Relaxed structures from a DFT study of interstitial Mo at the Frank partial of vacancy type in Si (Fd-3m)

They can include metastable forms and reference structures, such as a clean host or a free molecule. Learned potentials proposed many of the starting structures, and made any amorphous part.

The defect in the dipole's cell (MoSi616), relaxed in r2SCAN:
617
Lattice="21.269 -20.057 -2.2998 19.0102 20.057 1.6686 0 0 15.3992" pbc="T T T"
Si 34.021 -6.127 -0.558
Si 34.044 -3.742 -0.562
Si 36.256 -2.818 -0.587
Si 36.302 -0.418 -0.608
Si 31.842 -7.128 -0.521
Si 29.481 -3.571 -0.491
Si 22.977 -11.064 -0.355
Si 29.686 -10.643 -0.43
Si 25.204 -10.22 -0.382
Si 25.228 -7.878 -0.384
Si 20.747 -7.276 -0.352
Si 27.405 -6.942 -0.42
Si 20.772 -4.961 -0.353
Si 27.381 -4.614 -0.421
Si 22.983 -4.173 -0.37
Si 22.998 -1.875 -0.352
Si 18.654 -1.135 -0.38
Si 25.176 -1.076 -0.39
Si 18.364 -17.288 -0.322
Si 20.645 -16.536 -0.331
Si 20.684 -14.188 -0.328
Si 22.943 -13.41 -0.349
Si 16.124 -13.318 -0.291
Si 16.171 -10.947 -0.286
Si 18.458 -10.331 -0.319
Si 18.502 -8.007 -0.331
Si 14.019 -6.857 -0.287
Si 14.046 -4.527 -0.324
Si 16.356 -4.158 -0.342
Si 24.988 1.183 -0.266
Si 11.742 -9.671 -0.183
Si 11.724 -7.288 -0.154
Si 7.334 -6.019 -0.072
Si 7.373 -3.612 -0.031
Si 9.65 -2.874 -0.038
Si 0.532 0.389 0.042
Si 2.785 -0.377 0.06
Si 7.295 0.436 0.145
Si 9.536 -0.351 0.256
Si 29.258 1.211 0.442
Si 30.758 -0.529 1.15
Si 13.212 -1.366 1.271
Si 33.061 -0.579 1.275
Si 39.67 -0.385 1.334
Si 37.422 0.382 1.328
Si 30.33 3.26 1.296
Si 30.719 -6.455 1.435
Si 30.729 -4.065 1.432
Si 32.918 -3.003 1.371
Si 15.494 -1.141 1.425
Si 32.727 3.638 1.362
Si 32.85 6.081 1.413
Si 26.359 -10.915 1.54
Si 28.549 -9.938 1.506
Si 28.581 -7.561 1.502
Si 26.341 -3.865 1.548
Si 19.724 -1.905 1.528
Si 15.455 1.122 1.526
Si 28.504 7.482 1.518
Si 28.487 9.841 1.541
Si 21.804 -17.292 1.593
Si 24.07 -16.5 1.584
Si 17.261 -14.129 1.624
Si 24.095 -14.141 1.575
Si 19.544 -13.43 1.601
Si 26.33 -13.285 1.552
Si 19.59 -11.087 1.601
Si 21.847 -10.322 1.576
Si 15.093 -10.073 1.648
Si 21.887 -7.984 1.572
Si 15.108 -7.728 1.632
Si 17.402 -7.225 1.596
Si 24.116 -7.144 1.55
Si 17.442 -4.927 1.581
Si 24.142 -4.805 1.559
Si 19.668 -4.211 1.57
Si 12.969 -3.644 1.6
Si 26.272 -1.526 1.613
Si 21.892 -1.139 1.557
Si 21.833 1.163 1.624
Si 17.564 1.942 1.596
Si 23.914 4.22 1.631
Si 26.184 4.669 1.649
Si 26.227 6.995 1.613
Si 21.758 8.058 1.65
Si 24.047 11.022 1.621
Si 24.067 13.377 1.635
Si 12.818 -10.612 1.721
Si 23.997 1.941 1.679
Si 17.353 4.217 1.676
Si 12.761 4.391 1.745
Si 19.547 5.008 1.659
Si 19.527 7.314 1.675
Si 14.972 7.779 1.721
Si 15.003 10.136 1.73
Si 21.773 10.377 1.654
Si 17.225 11.03 1.696
Si 17.255 13.382 1.703
Si 19.506 14.188 1.676
Si 19.533 16.537 1.689
Si 21.806 17.3 1.675
Si 8.393 -6.946 1.84
Si 10.647 -6.34 1.798
Si 10.66 -3.928 1.845
Si 12.783 6.765 1.764
Si 10.544 10.535 1.786
Si 3.948 -3.533 1.925
Si 6.223 -2.787 1.911
Si 10.677 3.123 1.943
Si 6.196 3.645 1.948
Si 6.205 6.033 1.923
Si 8.39 7.017 1.891
Si 6.169 -0.381 2.044
Si 3.925 0.408 1.997
Si 3.954 2.796 1.959
Si 28.007 0.061 2.139
Si 10.567 0.663 2.238
Si 12.624 -0.126 3.139
Si 29.783 -1.01 3.222
Si 36.285 -0.416 3.242
Si 34.049 0.378 3.223
Si 34.022 -6.122 3.308
Si 34.042 -3.735 3.305
Si 36.254 -2.816 3.266
Si 33.924 2.806 3.271
Si 36.211 3.559 3.269
Si 29.687 -10.646 3.427
Si 31.856 -7.151 3.356
Si 27.442 -6.875 3.441
Si 29.576 -3.386 3.38
Si 16.52 -1.894 3.36
Si 18.677 -1.139 3.445
Si 14.242 1.572 3.443
Si 29.539 4.116 3.377
Si 29.575 6.506 3.418
Si 31.834 7.055 3.363
Si 18.362 -17.286 3.527
Si 20.645 -16.533 3.519
Si 20.687 -14.184 3.523
Si 22.948 -13.402 3.503
Si 22.987 -11.052 3.497
Si 18.455 -10.338 3.531
Si 25.217 -10.196 3.47
Si 18.489 -8.017 3.52
Si 25.254 -7.843 3.472
Si 20.731 -7.294 3.499
Si 20.744 -4.984 3.497
Si 14.047 -4.532 3.524
Si 27.465 -4.516 3.471
Si 16.358 -4.16 3.504
Si 22.948 -4.211 3.487
Si 22.863 -1.921 3.508
Si 24.991 -1.105 3.531
Si 18.617 1.16 3.5
Si 20.769 1.934 3.54
Si 25.139 7.835 3.54
Si 25.14 10.173 3.537
Si 27.412 10.737 3.483
Si 16.141 -13.32 3.562
Si 16.171 -10.953 3.566
Si 14.017 -6.864 3.562
Si 27.266 3.728 3.553
Si 13.966 3.849 3.642
Si 20.643 4.24 3.574
Si 16.153 4.802 3.611
Si 22.846 4.977 3.565
Si 16.142 7.128 3.636
Si 22.864 7.279 3.565
Si 18.361 7.991 3.605
Si 18.378 10.323 3.615
Si 20.626 11.11 3.584
Si 20.654 13.447 3.596
Si 16.109 14.116 3.634
Si 22.928 14.166 3.567
Si 16.13 16.48 3.638
Si 18.382 17.295 3.619
Si 11.74 -9.686 3.666
Si 11.722 -7.299 3.695
Si 24.939 1.162 3.655
Si 11.645 7.451 3.703
Si 11.683 9.834 3.709
Si 13.861 10.842 3.665
Si 13.892 13.214 3.669
Si 7.333 -6.016 3.778
Si 7.372 -3.609 3.819
Si 9.65 -2.873 3.812
Si 9.534 6.291 3.815
Si 2.783 -0.374 3.913
Si 0.53 0.39 3.899
Si 27.22 1.413 3.861
Si 7.338 2.867 3.876
Si 9.528 3.867 3.862
Si 7.295 0.438 3.994
Si 9.537 -0.35 4.105
Si 13.228 -1.369 5.117
Si 32.969 -0.478 5.135
Si 30.752 0.29 5.051
Si 32.895 -2.927 5.212
Si 39.657 -0.383 5.188
Si 37.403 0.384 5.181
Si 30.559 2.914 5.213
Si 32.827 3.651 5.234
Si 30.722 -6.426 5.29
Si 30.749 -4.023 5.283
Si 15.514 -1.142 5.269
Si 32.875 6.082 5.27
Si 21.8 -17.291 5.446
Si 24.068 -16.497 5.435
Si 24.096 -14.138 5.426
Si 26.331 -13.28 5.403
Si 26.362 -10.907 5.392
Si 21.845 -10.324 5.427
Si 28.55 -9.926 5.358
Si 21.879 -7.99 5.423
Si 28.591 -7.543 5.358
Si 17.391 -7.235 5.447
Si 24.106 -7.15 5.402
Si 17.429 -4.937 5.432
Si 24.117 -4.819 5.415
Si 19.651 -4.223 5.424
Si 26.304 -3.874 5.405
Si 12.972 -3.646 5.447
Si 19.677 -1.917 5.391
Si 21.829 -1.148 5.435
Si 15.472 1.121 5.36
Si 17.585 1.936 5.421
Si 26.229 6.954 5.447
Si 28.513 7.422 5.361
Si 28.492 9.801 5.385
Si 17.267 -14.13 5.482
Si 19.547 -13.43 5.455
Si 19.589 -11.089 5.453
Si 15.086 -10.085 5.499
Si 15.099 -7.739 5.483
Si 26.117 -1.567 5.514
Si 21.753 1.153 5.49
Si 17.352 4.21 5.52
Si 23.919 4.199 5.487
Si 26.205 4.62 5.468
Si 19.542 5.001 5.502
Si 19.527 7.309 5.519
Si 21.758 8.054 5.493
Si 21.771 10.373 5.5
Si 17.223 11.031 5.547
Si 24.044 11.024 5.464
Si 24.066 13.379 5.482
Si 19.505 14.19 5.526
Si 19.532 16.539 5.541
Si 21.803 17.303 5.525
Si 12.81 -10.628 5.573
Si 10.647 -6.343 5.644
Si 23.898 1.92 5.559
Si 12.761 4.39 5.593
Si 12.783 6.763 5.614
Si 14.971 7.777 5.571
Si 15.003 10.135 5.584
Si 17.254 13.383 5.554
Si 8.394 -6.952 5.682
Si 10.662 -3.928 5.692
Si 8.39 7.014 5.745
Si 10.551 10.52 5.655
Si 3.947 -3.53 5.772
Si 6.221 -2.782 5.759
Si 3.926 0.409 5.849
Si 3.95 2.797 5.81
Si 10.678 3.122 5.792
Si 6.194 3.644 5.799
Si 6.204 6.032 5.776
Si 6.17 -0.378 5.894
Si 27.714 0.149 5.865
Si 10.574 0.662 6.086
Si 29.684 -0.704 6.913
Si 12.635 -0.125 6.981
Si 34.026 -3.692 7.141
Si 29.575 -3.193 7.148
Si 36.25 -2.808 7.118
Si 36.267 -0.41 7.105
Si 34.024 0.384 7.087
Si 36.233 3.559 7.137
Si 31.858 -7.138 7.201
Si 34.017 -6.093 7.15
Si 16.514 -1.897 7.221
Si 33.96 2.808 7.155
Si 29.575 3.992 7.195
Si 29.585 6.425 7.244
Si 31.831 7.036 7.213
Si 22.992 -11.044 7.348
Si 29.69 -10.643 7.275
Si 25.223 -10.18 7.321
Si 25.265 -7.821 7.32
Si 27.456 -6.828 7.286
Si 27.493 -4.449 7.307
Si 22.931 -4.218 7.347
Si 18.668 -1.141 7.321
Si 14.257 1.571 7.281
Si 27.414 10.725 7.317
Si 18.364 -17.284 7.397
Si 20.648 -16.531 7.379
Si 20.69 -14.181 7.378
Si 22.951 -13.396 7.355
Si 16.134 -13.325 7.416
Si 16.166 -10.958 7.418
Si 18.45 -10.343 7.382
Si 18.483 -8.023 7.371
Si 20.723 -7.3 7.351
Si 14.013 -6.866 7.413
Si 20.731 -4.992 7.352
Si 14.043 -4.534 7.375
Si 16.353 -4.163 7.357
Si 22.796 -1.933 7.39
Si 24.906 -1.111 7.44
Si 18.577 1.157 7.357
Si 20.716 1.934 7.405
Si 27.269 3.727 7.388
Si 20.631 4.241 7.421
Si 22.835 4.976 7.407
Si 22.858 7.277 7.41
Si 25.134 7.83 7.365
Si 25.139 10.169 7.372
Si 20.624 11.109 7.43
Si 20.654 13.447 7.443
Si 22.925 14.17 7.412
Si 11.737 -9.688 7.513
Si 11.72 -7.3 7.544
Si 24.846 1.157 7.532
Si 13.968 3.845 7.489
Si 16.154 4.798 7.458
Si 16.143 7.123 7.483
Si 18.361 7.988 7.45
Si 18.378 10.321 7.462
Si 13.864 10.841 7.521
Si 13.895 13.215 7.527
Si 16.11 14.118 7.487
Si 16.128 16.483 7.49
Si 18.38 17.296 7.471
Si 7.332 -6.009 7.616
Si 11.65 7.441 7.559
Si 11.691 9.821 7.569
Si 7.373 -3.605 7.663
Si 9.651 -2.872 7.659
Si 0.531 0.39 7.746
Si 27.119 1.432 7.7
Si 7.338 2.866 7.726
Si 9.529 3.864 7.712
Si 9.536 6.287 7.667
Si 2.783 -0.375 7.762
Si 7.298 0.437 7.843
Si 9.54 -0.35 7.952
Si 13.22 -1.364 8.967
Si 32.858 -0.463 8.974
Si 39.665 -0.384 9.036
Si 30.596 0.344 8.952
Si 37.415 0.387 9.024
Si 30.702 -6.381 9.103
Si 30.711 -3.952 9.074
Si 32.871 -2.909 9.058
Si 15.504 -1.14 9.124
Si 30.53 2.931 9.125
Si 32.812 3.646 9.098
Si 32.866 6.077 9.129
Si 26.364 -10.903 9.239
Si 28.55 -9.919 9.2
Si 28.589 -7.533 9.197
Si 24.11 -7.14 9.249
Si 15.458 1.123 9.217
Si 28.511 7.41 9.178
Si 28.491 9.794 9.216
Si 21.809 -17.291 9.298
Si 24.074 -16.496 9.286
Si 17.257 -14.134 9.337
Si 24.099 -14.136 9.276
Si 19.541 -13.432 9.307
Si 26.333 -13.277 9.251
Si 19.587 -11.09 9.303
Si 21.845 -10.322 9.276
Si 15.084 -10.081 9.349
Si 21.882 -7.987 9.272
Si 15.1 -7.736 9.333
Si 17.391 -7.233 9.299
Si 17.428 -4.935 9.285
Si 24.127 -4.806 9.263
Si 19.65 -4.221 9.281
Si 26.319 -3.851 9.251
Si 12.971 -3.642 9.297
Si 19.682 -1.915 9.27
Si 21.836 -1.145 9.337
Si 21.709 1.154 9.347
Si 17.567 1.939 9.283
Si 23.904 4.208 9.329
Si 26.182 4.66 9.278
Si 26.219 6.983 9.276
Si 21.752 8.058 9.337
Si 21.77 10.377 9.345
Si 24.041 11.032 9.299
Si 24.065 13.384 9.323
Si 12.809 -10.62 9.423
Si 26.116 -1.541 9.383
Si 23.84 1.931 9.432
Si 17.349 4.214 9.371
Si 12.765 4.382 9.444
Si 19.538 5.007 9.351
Si 19.523 7.313 9.367
Si 14.976 7.771 9.421
Si 15.009 10.129 9.433
Si 17.227 11.028 9.397
Si 17.258 13.381 9.404
Si 19.507 14.188 9.376
Si 19.533 16.538 9.39
Si 21.805 17.301 9.376
Si 8.392 -6.936 9.52
Si 10.647 -6.337 9.492
Si 10.661 -3.925 9.541
Si 12.789 6.753 9.466
Si 10.552 10.528 9.502
Si 3.95 -3.535 9.623
Si 6.224 -2.787 9.609
Si 10.679 3.118 9.642
Si 6.196 3.645 9.648
Si 6.205 6.034 9.624
Si 8.392 7.016 9.593
Si 6.172 -0.381 9.742
Si 27.632 0.263 9.745
Si 3.929 0.408 9.697
Si 3.952 2.797 9.659
Si 10.57 0.66 9.937
Si 29.532 -0.786 10.844
Si 12.628 -0.126 10.836
Si 36.27 -0.414 10.931
Si 34.024 0.382 10.885
Si 31.843 -7.122 11.017
Si 34.015 -6.104 10.987
Si 34.022 -3.71 10.968
Si 29.535 -3.238 10.98
Si 36.245 -2.813 10.963
Si 33.912 2.805 11.035
Si 36.205 3.554 11.001
Si 29.689 -10.644 11.115
Si 27.445 -6.848 11.129
Si 16.505 -1.893 11.076
Si 14.251 1.57 11.143
Si 29.519 4.069 11.055
Si 29.563 6.473 11.085
Si 31.818 7.045 11.065
Si 27.407 10.75 11.142
Si 18.367 -17.285 11.24
Si 20.65 -16.532 11.225
Si 20.689 -14.182 11.226
Si 22.95 -13.397 11.204
Si 22.99 -11.047 11.197
Si 18.445 -10.345 11.231
Si 25.219 -10.186 11.168
Si 18.487 -8.021 11.22
Si 25.26 -7.83 11.165
Si 20.729 -7.294 11.201
Si 20.744 -4.984 11.202
Si 14.046 -4.525 11.224
Si 27.472 -4.481 11.158
Si 16.355 -4.158 11.209
Si 22.947 -4.203 11.201
Si 18.655 -1.135 11.181
Si 18.564 1.163 11.218
Si 27.216 3.807 11.192
Si 25.119 7.87 11.191
Si 25.132 10.198 11.211
Si 16.107 -13.339 11.264
Si 16.158 -10.964 11.267
Si 14.018 -6.855 11.262
Si 22.892 -1.913 11.266
Si 20.699 1.945 11.265
Si 13.969 3.845 11.344
Si 20.629 4.251 11.271
Si 16.155 4.798 11.312
Si 22.832 4.991 11.253
Si 16.146 7.123 11.336
Si 22.852 7.292 11.256
Si 18.365 7.988 11.304
Si 18.381 10.321 11.314
Si 20.628 11.108 11.281
Si 20.657 13.446 11.293
Si 16.112 14.117 11.334
Si 22.93 14.163 11.264
Si 16.128 16.482 11.336
Si 18.381 17.295 11.321
Si 11.741 -9.666 11.36
Si 11.725 -7.285 11.393
Si 25.035 -1.111 11.389
Si 24.81 1.156 11.376
Si 11.652 7.44 11.405
Si 11.693 9.821 11.411
Si 13.864 10.844 11.363
Si 13.894 13.22 11.362
Si 7.335 -6.019 11.471
Si 7.374 -3.611 11.516
Si 9.651 -2.873 11.51
Si 9.538 6.285 11.514
Si 2.788 -0.377 11.611
Si 0.537 0.39 11.595
Si 27.042 1.541 11.61
Si 7.339 2.864 11.575
Si 9.53 3.863 11.56
Si 7.297 0.435 11.693
Si 9.538 -0.351 11.803
Si 30.878 0.077 12.724
Si 13.212 -1.365 12.822
Si 33.081 -0.573 12.837
Si 30.704 -6.414 12.947
Si 30.693 -3.995 12.911
Si 32.891 -2.996 12.918
Si 39.663 -0.385 12.877
Si 37.411 0.385 12.865
Si 28.552 -9.934 13.045
Si 28.581 -7.555 13.039
Si 15.494 -1.14 12.978
Si 30.263 2.983 13.033
Si 32.661 3.596 12.955
Si 32.829 6.05 12.976
Si 28.485 7.511 12.992
Si 28.482 9.862 13.049
Si 21.809 -17.293 13.144
Si 24.074 -16.499 13.133
Si 24.097 -14.14 13.124
Si 26.332 -13.283 13.098
Si 19.591 -11.084 13.15
Si 26.361 -10.912 13.086
Si 21.85 -10.312 13.124
Si 21.899 -7.971 13.118
Si 17.404 -7.22 13.148
Si 24.131 -7.114 13.096
Si 17.439 -4.925 13.134
Si 24.178 -4.766 13.102
Si 19.662 -4.213 13.129
Si 26.361 -3.733 13.083
Si 12.969 -3.643 13.149
Si 19.694 -1.909 13.113
Si 15.458 1.123 13.077
Si 17.569 1.942 13.149
Si 26.167 4.769 13.087
Si 26.197 7.072 13.112
Si 17.255 -14.131 13.178
Si 19.541 -13.428 13.152
Si 15.103 -10.054 13.197
Si 15.114 -7.715 13.182
Si 26.606 -1.36 13.162
Si 21.848 -1.134 13.169
Si 21.701 1.166 13.205
Si 17.351 4.216 13.226
Si 23.909 4.23 13.175
Si 19.543 5.008 13.207
Si 19.528 7.314 13.223
Si 21.758 8.06 13.193
Si 21.773 10.378 13.2
Si 17.228 11.028 13.246
Si 24.048 11.021 13.162
Si 24.068 13.376 13.181
Si 19.509 14.187 13.226
Si 19.535 16.536 13.239
Si 21.807 17.299 13.225
Si 12.833 -10.581 13.27
Si 10.647 -6.338 13.345
Mo 28.703 0.505 13.297
Si 23.828 1.951 13.272
Si 12.764 4.386 13.295
Si 12.787 6.758 13.315
Si 14.975 7.775 13.27
Si 15.007 10.133 13.279
Si 10.546 10.536 13.334
Si 17.259 13.381 13.252
Si 8.393 -6.946 13.383
Si 10.66 -3.926 13.394
Si 8.392 7.015 13.438
Si 3.95 -3.536 13.474
Si 6.224 -2.789 13.46
Si 3.93 0.407 13.546
Si 3.956 2.796 13.508
Si 10.678 3.121 13.492
Si 6.198 3.644 13.497
Si 6.206 6.032 13.471
Si 6.173 -0.383 13.593
Si 10.566 0.662 13.788
Si 27.143 1.807 14.597
Si 29.523 -1.269 14.702
Si 12.622 -0.124 14.689
Si 34.069 0.379 14.781
Si 33.906 2.805 14.837
Si 36.202 3.556 14.832
Si 29.5 4.39 14.84
Si 16.504 -1.893 14.922
Si 29.555 6.697 14.917
Si 31.841 7.099 14.905
Si 14.244 1.571 14.995
Si 27.228 4.041 15.045
Si 27.412 10.737 15.017
Si 18.581 1.163 15.08
Si 20.722 1.943 15.136
Si 20.639 4.249 15.127
Si 22.842 4.994 15.107
Si 22.858 7.293 15.116
Si 25.133 7.845 15.086
Si 25.138 10.18 15.085
Si 20.629 11.108 15.134
Si 20.657 13.446 15.145
Si 22.931 14.162 15.117
Si 13.967 3.848 15.195
Si 16.154 4.802 15.163
Si 16.144 7.127 15.186
Si 18.364 7.99 15.155
Si 18.381 10.322 15.165
Si 13.862 10.843 15.209
Si 13.892 13.216 15.206
Si 16.109 14.116 15.181
Si 16.128 16.481 15.182
Si 18.381 17.295 15.167
Si 11.647 7.449 15.251
Si 11.684 9.833 15.253
Si 7.339 2.866 15.425
Si 9.528 3.866 15.411
Si 9.535 6.29 15.363
